CsRhSe₂ (112̄0) [P3̄m1] (5.8 Å slab) was studied in GGA-PBEsol, where its surface formation energy equals 0.55 J/m^2.

BaAgF₆ (010) [C2/m] (7.7 Å slab) was studied in LDA (remark: doubtful), where its surface formation energy equals 0.41 J/m^2.

Ca₆Sn₂O (111) [Fm3̄m] (22.5 Å slab) was studied in GGA-PBEsol, where its surface formation energy equals 0.90 J/m^2.

Sr₂Pt₂Sn (100) [C2/c] (9.8 Å slab) was studied in SevenNet-l3i5 (machine-learned potential), where its surface formation energy equals 0.55 J/m^2.

HgIn₄P₄S (112̄0) [R3m] (6.2 Å slab) was studied in HSE, where its surface formation energy equals 0.62 J/m^2.

Within r²SCAN, TiCo₃ (100) [I4/mmm] (3.6 Å slab) (remark: doubtful: it includes the strain energy of another functional's geometry) is found to have a surface formation energy of 2.42 J/m^2.

Within MACE-MPA-0 (machine-learned potential), PtNi₂Cu₃ (112̄0) [P3m1] (5.2 Å slab) is found to have a surface formation energy of 1.78 J/m^2.

Within r²SCAN, Co₂B (100) [I4/mcm] (7.4 Å slab) (remark: doubtful: it includes the strain energy of another functional's geometry) is found to have a surface formation energy of 3.35 J/m^2.

Within r²SCAN, ordered Zr₀.₅Ti₀.₅N (001) [I4₁/amd] (10.9 Å slab) is found to have a surface formation energy of 1.50 J/m^2.

Within r²SCAN, Co₄GaSe₈ (001) [F4̄3m] (15.0 Å slab) is found to have a surface formation energy of 0.31 J/m^2.

Within r²SCAN, RhPtNi₂ (110) [P4mm] (3.8 Å slab) (remark: doubtful: it includes the strain energy of another functional's geometry) is found to have a surface formation energy of 2.26 J/m^2.

FePt₃Ni₃ (112̄0) [R3m] (4.0 Å slab) was studied in r²SCAN, where its surface formation energy equals 2.14 J/m^2.

Within PET-MAD-S 1.6 (machine-learned potential), PbF₃ (001) [Fm3̄m] (18.0 Å slab) is found to have a surface formation energy of 0.19 J/m^2.

Within r²SCAN, HfRhNiZn (100) [I4̄m2] (6.0 Å slab) is found to have a surface formation energy of 2.10 J/m^2.

Mo₂AsS₂ (110) [P2₁/m] (11.2 Å slab) was studied in SevenNet-l3i5 (machine-learned potential) (remark: doubtful: the cell's symmetry or starting geometry may have kept it from a lower structure), where its surface formation energy equals 1.49 J/m^2.

HfTi₂N₂ (100) [Immm] (7.7 Å slab) was studied in r²SCAN+D3(BJ)-ATM+SOC (remark: doubtful: it includes the strain energy of another functional's geometry), where its surface formation energy equals 3.28 J/m^2.

The (100) surface of SrRh2Ga2 [P4/nmm] (8.7 Å film) was studied in MACE-MPA-0 (machine-learned potential), where its surface formation energy equals 1.00 J/m^2.

Within r²SCAN+rVV10+SOC, MgCd₂S₃ (010) [Cmc2₁] (10.6 Å slab) (remark: doubtful: it includes the strain energy of another functional's geometry) is found to have a surface formation energy of 0.59 J/m^2.

Within r²SCAN, MgV₅Ru₆ (001) [Immm] (18.9 Å slab) is found to have a surface formation energy of 2.82 J/m^2.

Within PET-MAD-S 1.6 (machine-learned potential), the (11-20) surface of RbPdF6 [R-3m] (3.9 Å film) is found to have a surface formation energy of 0.16 J/m^2.

The (110) surface of β-PbO2 [P42/mnm] (3.5 Å film) was studied in HSE (remark: doubtful: it includes the strain energy of another functional's geometry), where its surface formation energy equals 1.17 J/m^2.

Within HSE, Y₅PtAu₄ (110) [P4/mmm] (7.5 Å slab) (remark: doubtful: it includes the strain energy of another functional's geometry) is found to have a surface formation energy of 1.08 J/m^2.

Within PET-OMat-S (machine-learned potential), Ba₂AgAuAs₂ (112̄0) [P6̄m2] (4.5 Å slab) is found to have a surface formation energy of 0.55 J/m^2.

ZrPtSi (101̄0) [P6̄2m] (20.8 Å slab) was studied in GGA-PBEsol, where its surface formation energy equals 2.32 J/m^2.